Simulation summary

Calculations on the MgGa2SiN4(110) surface in #31 with DFT (r2SCAN) yield a surface energy of 1.80 J/m².
Calculations on the Sn(TeO3)2(001) surface in #14 with r²SCAN+rVV10 yield a surface energy of 0.85 J/m².
Calculations on the Ca2PtInGaAs3(10-12) surface in #156 with r²SCAN+rVV10 yield a surface energy of 0.85 J/m².
With DFT (PBEsol), we obtain for the (001) facet of Ti6ReN4 (titanium rhenium nitride) in #139 a surface energy of 1.45 J/m².
Calculations on the MgGa6Al5Nb3O24(40-3) surface in #8 with DFT (r2SCAN) (remark: may be polar) yield a surface energy of 1.18 J/m².
Calculations on the (310) surface of Mg4GeSi in Cmmm with DFT (r2SCAN) (remark: perhaps lowered by a distortion) yield a surface energy of 0.58 J/m².
With DFT (r2SCAN), we obtain for the Mg2AlSbN4(120) surface in #31 a surface energy of 1.58 J/m².
Calculations on the Cd2Se3S(010) surface in #8 with r²SCAN+rVV10 yield a surface energy of 0.49 J/m².
With DFT (r2SCAN), we obtain for the BaMgCdBiSb(201) surface in #10 a surface energy of 0.34 J/m².
Calculations on the (100) surface of Sc2Ni2GeTe in I-42d (no spin) with DFT (r2SCAN) yield a surface energy of 1.41 J/m².
Calculations on the (112) surface of LiYH4 in I41/a with DFT (r2SCAN) yield a surface energy of 0.65 J/m².
With r²SCAN+rVV10, we obtain for the (0001) surface of InSiSe3 in P-31m a surface energy of 0.14 J/m².
Calculations on the intermetallic Sc2MgAl5(113) surface in #123 with r²SCAN+rVV10 yield a surface energy of 1.64 J/m².
Calculations on the (001) surface of PbSe4 in P1 with r²SCAN+rVV10 yield a surface energy of 0.17 J/m².
With DFT (r2SCAN), we obtain for the (100) surface of NaMgH3 in Pnma a surface energy of 0.58 J/m².
Calculations on the (31-1) surface of Ca2HfSnN4 in C2/m with r²SCAN+rVV10 yield a surface energy of 1.24 J/m².
With DFT (r2SCAN), we obtain for the (100) facet of BaRuGe3 (barium ruthenium germanide) in #107 a surface energy of 0.83 J/m².
Calculations on the (001) surface of PbZrO3 in Pbam with DFT (r2SCAN) yield a surface energy of 0.81 J/m².
With DFT (r2SCAN), we obtain for the (111) surface of cubic perovskite BaRuO3 in Pm-3m a surface energy of 1.23 J/m².
Calculations on the intermetallic La2YMg2(10-14) surface in #166 with DFT (r2SCAN) yield a surface energy of 0.93 J/m².
Calculations on the murdochite-type Mg6MnO8(311) surface with DFT (r2SCAN) (remark: may be polar) yield a surface energy of 2.06 J/m².
Calculations on the (10-11) surface of CaZnSnP2 in P63mc with r²SCAN+rVV10 (remark: may be polar) yield a surface energy of 0.93 J/m².
With r²SCAN+rVV10, we obtain for the (001) surface of KBeAlAsP in Imm2 (remark: may be polar) a surface energy of 1.01 J/m².
Calculations on the (0001) surface of NaYZn2Te4 in P-3m1 with r²SCAN+rVV10 yield a surface energy of 0.47 J/m².
With r²SCAN+rVV10, we obtain for the Ca2(O2)F2(110) surface in #12 a surface energy of 0.67 J/m².
Calculations on the (210) surface of NF3 in Pnma with r²SCAN+rVV10 yield a surface energy of 0.08 J/m².
Calculations on the Ti2CoRu2IrAl2(0001) surface in #160 (no spin) with DFT (r2SCAN) (remark: may be polar) yield a surface energy of 3.13 J/m².
With DFT (r2SCAN), we obtain for the (130) facet of MgZnO2 (magnesium zinc oxide) in #26 a surface energy of 1.33 J/m².
Calculations on the Tl2GaGe3SiBO12(100) surface in #82 with DFT (r2SCAN) yield a surface energy of 0.64 J/m².
With DFT (r2SCAN), we obtain for the BeIn2SnAs2P2(010) surface in #42 a surface energy of 0.71 J/m².
With DFT (r2SCAN), we obtain for the (0001) facet of InTaS2 (indium tantalum sulfide) in #187 a surface energy of 0.29 J/m².
Calculations on the Zr2TiGeO8(100) surface in #121 with DFT (r2SCAN) yield a surface energy of 1.11 J/m².